DFT results

HISS gives missing O atom with F added, near the boundary of amorphous Al₂O₃ on amorphous InGaZnO₄ (depth in a-Al₂O₃ = 5.1 Å, relative to interface 1) (remark: one site in one model; a nearby site is lower; a lower state of another sort isn't counted; a lower structure may be missing; not checked against measurements) an energy gain on capture of a free F atom (positive if bound), Fermi level at the a-InGaZnO₄ valence band maximum of 3.18 eV, a fluorine binding energy (positive when bound, relative to the free atom) for a midgap Fermi level in amorphous InGaZnO₄ of 4.96 eV and a binding energy Eb referenced to an isolated F atom, positive for a bound state, for the Fermi level at the conduction band minimum of amorphous InGaZnO₄ of 6.74 eV. DFT (r2SCAN) predicts that missing O atom with F added, near the boundary of amorphous SiO₂ on amorphous InGaZnO₄ (depth in a-InGaZnO₄ = 0.7 Å, relative to interface 2) (remark: one site in one model; a lower structure may be missing; not checked against measurements) has an energy gain on capture of a free F atom (positive if bound), Fermi level at the a-InGaZnO₄ valence band maximum of 3.57 eV, a fluorine binding energy (positive when bound, relative to the free atom) for a midgap Fermi level in amorphous InGaZnO₄ of 4.32 eV and a binding energy Eb referenced to an isolated F atom, positive for a bound state, for the Fermi level at the conduction band minimum of amorphous InGaZnO₄ of 5.08 eV. hybrid DFT (HSE06) predicts that an O vacancy with added F near the interface of amorphous HfO2 on amorphous In2O3 (5.4 Å into the amorphous HfO2 from interface 1) (remark: one site in one model; a nearby site is lower; a lower state of another sort isn't counted; a lower structure may be missing; not checked against measurements) has an energy gain on capture of a free F atom (positive if bound), Fermi level at the a-In₂O₃ valence band maximum of 3.48 eV, a fluorine binding energy (positive when bound, relative to the free atom) for a midgap Fermi level in amorphous In₂O₃ of 4.50 eV and a binding energy Eb referenced to an isolated F atom, positive for a bound state, for the Fermi level at the conduction band minimum of amorphous In₂O₃ of 5.52 eV. HISS predicts that an As dangling bond (back-bonded to two Ga and one In) with added F near the Al₂O₃/In₀.₅Ga₀.₅As(110) interface (d = 1.0 Å from interface 2 into In₀.₅Ga₀.₅As, lower In₀.₅Ga₀.₅As(110)/Al₂O₃ interface) (remark: one site in one model; the site was built around H, so may be tight; a lower structure may be missing; the passivant doesn't stay bonded at the defect; the defect moves or rebonds away from this site; not checked against measurements) has a F binding energy Eb (free-atom reference, positive if bound, EF at the In₀.₅Ga₀.₅As CBM) of 3.51 eV. hybrid DFT (HSE06) predicts that F added to a threefold-coordinated Si atom (bonded to three C) near the interface of SiO₂ with the polar surfaces of 4H-SiC (model 2) (Si-face (0001) 4H-SiC under study at interface 1 with SiO₂, defect depth 0.8 Å in the 4H-SiC) (remark: one site in one model; the site was built around H, so may be tight; a lower structure may be missing; not checked against measurements) has a binding energy Eb referenced to an isolated F atom, positive for a bound state, with the defect charge unchanged at 0 of 6.01 eV, a binding energy relative to an isolated F atom (positive if bound) with the Fermi level at the 4H-SiC valence band maximum of 4.24 eV, a BE w.r.t. free F atom (positive = bound, midgap EF in 4H-SiC) of 5.80 eV and an energy cost of removing the bound F as a free atom with EF at the conduction band edge of 4H-SiC of 5.80 eV.